Simulation summary

Crystal & Space group & System & Functional & Remark & Result \\
\hline
gaseous CI2 & - & name: diiodomethylene & PBE0-D3(BJ)//ωB97X-D3(BJ) & - & singlet–triplet electronic energy gap (ET − ES) 0.20 eV \\
a-SiN:H with 20 at.% H (Si₄₄N₆₂H₂₆ model) & - & reaction Si-H + H2O → Si-OH + H2 of one molecule with one Si-H bond, one site selected for low final-state energy, d(Si–H) = 1.48 Å, attacked Si with 1 H and 3 N neighbors, leaving H with 1 Si & r2SCAN+rVV10 & the glass is a bond-switching model & ZPE correction to the energy of the unreacted molecule next to the bond (relative to the free gas and bare glass) 0.07 eV; ZPE(TS) − ZPE(free gas) − ZPE(empty glass) -0.04 eV; ZPE correction to the reaction energy (relative to the free gas and the empty glass, by-product removed to the gas phase) -0.14 eV \\
m-hafnium oxide & - & point defect N_O, O site, CN = 3 (Hf), d_avg = 2.08 Å, M = 1 μB (q = +6), 0 μB (q = +5), metastable at q = +5 & r2SCAN & it has rearranged away from the named sites; an unsure charge correction; other motions may carry the capture; one charge would lose its carrier to a band; from an extrapolated curve; such barriers missed their lab check, and real ones can be far lower & ΔEb for e⁻ capture (Marcus), initial charge state +6 1.72 eV \\
amorphous In2O3 & - & O atom (bonded to 4 In at 2.06 to 2.28 Å), defect-free, quenched sample 4 & r2SCAN with semicore states & such values missed their lab check; a learned potential made the glass & ¹⁷O quadrupole coupling C_Q (eQV_zz/h) -2.51 MHz \\
bare Cu2O(111) & - & ordered monolayer of the phosphonic acid C10H6F17O3P (R-PO(OH)2 → RPO3H* + H*, R = 1H,1H,2H,2H-perfluorodecyl, H* on a surface anion) & rev-vdW-DF2 & this kind of calculation missed its lab check; a non-stoichiometric surface may be more stable; at one density or more, includes a rearrangement of the surface; at one density or more, a proton has passed between the heads, so the equation gives their average form; at one density or more, protons moved, so the layer isn't quite the equation's product & most stable coverage by energy per molecule (among 1.61, 2.15 and 3.23) 3.23 molecules/nm² \\
CH₃C(CH₃)OH* dissociation to CH₃C(CH₃)O* + H* at the (0001) surface of cobalt & - & - & RPBE//rev-vdW-DF2 & - & ETS − EIS, with the adsorbed reactant as initial state 0.77 eV \\
B-doped wurtzite AlN (8.33% of cations replaced), dopants in full columns along [0001] & - & σ = 0, Al₄₄B₄N₄₈ supercell & r2SCAN+rVV10 & - & effective coordination number (ECN) of Al 4.0; average length of bonds to Al 1.884 Å; effective coordination number (ECN) of B 4.0; average length of bonds to B 1.648 Å; effective coordination number (ECN) of N 3.8; average length of bonds to N 1.849 Å \\
WSi₂ (tungsten disilicide) & I4/mmm, no. 139 & F substituting for W in an off-center position & r2SCAN + defect scattering theory & not checked against measurements; only the initial slope, as a whole at.% may add far less; spin-orbit coupling would change it & average residual resistivity per at.% over crystal directions, dilute limit 63.2 μΩ cm per at.%; dρ_0,a/dc (c → 0) 82.0 μΩ cm per at.%; out-of-plane (c-axis) residual resistivity per at.%, dilute limit 25.7 μΩ cm per at.% \\
a-Si₃N₄ with 4.3 NH₂/nm² and 4.3 NH/nm² & - & HfI4 adsorbed on a full inhibitor layer of acetic acid (bound by AcOH + NH2* → C2H3O2* + NH3; 4.3 per nm²), less one molecule per cell,, slab cell with a surface area of 1.16 nm² & transition-state theory on rev-vdW-DF2//r2SCAN+rVV10 & not checked against measurements; one patch of a glass that a learned potential made; the slab has a lower form; with estimated vibrations & Arrhenius Ea for molecular desorption at 250 °C 1.47 eV; log10 of the rate constant for non-dissociative desorption in s⁻¹ at 150 °C 1.1; log10 of the rate constant for non-dissociative desorption in s⁻¹ at 250 °C 4.5; log10 of the rate constant for non-dissociative desorption in s⁻¹ at 350 °C 6.7 \\
Ru(0001)-(2×2) with 0.25 ML of O in hcp sites & - & F atom (bonded to 3 Ru of the surface) of reacted NF3 (split into FN (on Ru) and 2 × F (on Ru)), at a coverage of 0.99/nm² & r2SCAN ΔSCF on r2SCAN+rVV10 geometries & not checked against measurements; other products may be lower & F 1s binding energy shift relative to F bonded to N in gas-phase NF₃ (work function of the adsorbate-free surface added) -6.59 eV; initial-state contribution to the fluorine 1s chemical shift from fluorine bonded to nitrogen in NF₃ vapour, corrected by adding the adsorbate-free substrate's work function -2.26 eV; final-state term of ΔBE(F 1s) vs. F bonded to N in gas-phase NF₃, after adding the work function Φ of the adsorbate-free surface -4.33 eV \\
gaseous SbF⁻ & - & doublet, anion of: antimony monofluoride & ωB97X-D3(BJ) & - & E_ZPE 0.030 eV; ω_harm 491 1/cm \\
CsCl-type ruthenium aluminide & - & point defect Sc_Ru & RPBE & not checked against measurements & one third of the trace of the isotropic elastic dipole tensor, Tr(P)/3 (positive if the defect expands the lattice) 11.1 eV \\
pristine Rh(111) & - & O atom (in H2O; bonded to 2 H, and to Rh of the surface) of reacted H2O2 (split into O (on Rh) and H2O (on Rh)), at a coverage of 1.01/nm² & RPBE ΔSCF on r2SCAN+rVV10 geometries & other products may be lower & O 1s XPS peak position on a Fermi-referenced binding-energy scale calibrated with one measured line 533.08 eV \\
ZnTe (zinc telluride) & - & point defect W_Zn & r2SCAN+rVV10 & - & shortest W–Te bond length, q = +2 2.64 Å; tungsten displacement from the lattice site in the +2 charge state 0.07 Å; shortest W–Zn bond length, q = -1 2.65 Å; tungsten displacement from the lattice site in the -1 charge state 2.54 Å; shortest W–Zn bond length, q = -2 2.62 Å; tungsten displacement from the lattice site in the -2 charge state 2.66 Å \\
In in place of one Si atom 1.9 Å below the Si-terminated PtSi(011) surface & - & axes b < a < c & RPBE on rescaled rev-vdW-DF2 geometries & the same calculation in rev-vdW-DF2 missed its lab check on pure metals & substitutional incorporation energy (In source: gaseous InH₃ minus 3/2 H₂, Si sink: crystalline Si) -0.77 eV; segregation energy relative to the equivalent site 5.1 Å below the surface (negative if this site is favored) 0.22 eV \\
gaseous GeClBr2⁻ & - & singlet, anion of: dibromochlorogermyl radical & ωB97X-D3(BJ) & - & Ge partial atomic charge (Hirshfeld) 0.06 e; Cl partial atomic charge (Hirshfeld) -0.34 e; Hirshfeld net atomic charge on each bromine -0.36 e \\